Calculated properties

According to DFT-r2SCAN, SrSbPO6 [P312, no. 149] has an effective mass of electrons of 0.47 m0.
At the DFT-HSE06 level, CsAlTe2 [C2/c, no. 15] shows an effective mass of electrons of 0.66 m0.
According to DFT-r2SCAN, AgCuAl2Se4 [I-42m, no. 121] has an effective mass of electrons of 0.16 m0.
According to SCAN, Sc2GaAlN4 [I-4, no. 82] has an effective mass of electrons of 1.82 m0.
According to DFT-HSE06, Pb7Se6Te [R3m] has an effective mass of electrons of 0.43 m0.
According to DFT-r2SCAN, Sr2BiCl [R-3m, no. 166] has an effective mass of electrons of 0.22 m0.
According to DFT-PBEsol, Bi3SbSi2O10 [P1, no. 1] (remark: doubtful) has an effective mass of electrons of 0.58 m0.
At the DFT-r2SCAN level, InGaV2O8 [C2/m, no. 12] (remark: doubtful) shows an effective mass of electrons of 3.17 m0.
At the DFT-r2SCAN level, ZnCdAt4 [I-4, no. 82] ((1+1) SL) shows an effective mass of electrons of 0.22 m0.
According to DFT-r2SCAN, AgAlSeTe [I212121, no. 24] has an effective mass of electrons of 0.16 m0.
According to TASK, Be2Si2P3Bi [C2, no. 5] has an effective mass of electrons of 0.24 m0.
At the DFT (LDA) level, RbScTe2 [P63/mmc, no. 194] shows an effective mass of electrons of 0.54 m0.
According to DFT-r2SCAN, ZnC4H4S4 [C2, no. 5] (remark: doubtful) has an effective mass of electrons of 2.06 m0.
According to DFT-r2SCAN, Fr5CuO2Po [P4/mmm, no. 123] has an effective mass of electrons of 0.37 m0.
According to DFT-HSE06, LiSr2AgSb2 [P-6m2, no. 187] has an effective mass of electrons of 0.30 m0.
At the TPSS level, Ir4As4TeSe3 [R3, no. 146] shows an effective mass of electrons of 0.79 m0.
According to rVV10, Ca4ClF3At4 [I-42m, no. 121] has an effective mass of electrons of 0.23 m0.
At the DFT (LDA) level, chalcopyrite silver gallium telluride (remark: doubtful: the gap is so narrow that the bands may be inverted) shows an effective mass of electrons of 0.03 m0.
At the DFT-PBEsol level, Mg4SSe2Te [Pmm2, no. 25] shows an effective mass of electrons of 0.21 m0.
At the DFT (LDA) level, Ba2GaNbO6 [Fm-3m, no. 225] (remark: doubtful) shows an effective mass of electrons of 1.54 m0.
According to TASK, CdThBr6 [C2/m, no. 12] has an effective mass of electrons of 1.90 m0.
At the DFT (LDA) level, Sc5AgS8 [F-43m] shows an effective mass of electrons of 0.57 m0.
According to DFT-PBEsol, InGa3AlP5 [R3m, no. 160] has an effective mass of electrons of 0.12 m0.
At the DFT-PBEsol level, K2TiCl2I4 [C2/m, no. 12] (remark: doubtful) shows an effective mass of electrons of 1.16 m0.